Cu2HPTe4 [P1] by SevenNet-0 (machine-learned potential) (remark: without LO-TO splitting) => top optical phonon 1934 cm⁻¹